Computed values

With PBEsol ΔSCF on r2SCAN+rVV10 geometries, we obtain for a surface Zr atom (bonded to 6 O, and to C of the adsorbate; 1.5 Å below the adsorbate-free surface's top heavy atom) beside intact adsorbed HfCp(NMe2)3 on clean (1̄11) face of ZrO₂ in the monoclinic phase (coverage 0.75 per nm²) (remark: its lab check passed, but had no case like this; its calibration, in a metal, may not carry over; less sure for a transition metal in a compound) a BE(Zr 3d5/2) relative to E_vac of the surface prior to adsorption (single-line experimental calibration) of 186.37 eV.